First-principles data

cubic RuAl12 [Im-3, no. 204], neutral ruthenium on the aluminum site, 26-atom host supercell
functional: r²SCAN+rVV10+SOC
N(E) within ~0.4 eV of E_F: 0.321 states/eV per atom

triclinic Re3P4 [P-1, no. 2], iron-for-rhenium substitution (11-fold site), site fraction 1/15
functional: AM05
N(E) within ~0.4 eV of E_F: 0.426 states/eV per atom

tetragonal V2Ru3 [I4/mmm, no. 139], neutral ruthenium vacancy (4-fold site), 25-atom host supercell
functional: r²SCAN
N(E) within ~0.4 eV of E_F: 0.818 states/eV per atom

IrPd3Al4 [R3], Ag substituting for Ir, 1 in 4
functional: r²SCAN
N(E) within ~0.4 eV of E_F: 0.322 states/eV per atom

tetragonal Sr8Sb5Te [I-4, no. 82], germanium-for-antimony substitution (site 1 of 2), site fraction 1/10
functional: HSE06
N(E) within ~0.4 eV of E_F: 0.381 states/eV per atom

Mn3CuFe6Al6 [C2]
functional: PBEsol
remark: doubtful
N(E) within ~0.4 eV of E_F: 1.063 states/eV per atom
degree of spin polarisation around E_F: -4.93 %
largest atomic spin magnetic moment: 0.963 μ_B
ΔH_mix relative to Mn2Fe3Al3 (Immm) and Cu2Fe3Al3 (Immm): 42.77 meV/atom

MgZr6Sn [P-6m2], Pb substituting for Sn, 1 in 6
functional: PBEsol
N(E) within ~0.4 eV of E_F: 0.913 states/eV per atom

orthorhombic SnSi7C2Ge6 [Imm2, no. 44], neutral copper interstitial, 32-atom host supercell
functional: r²SCAN
N(E) within ~0.4 eV of E_F: 0.185 states/eV per atom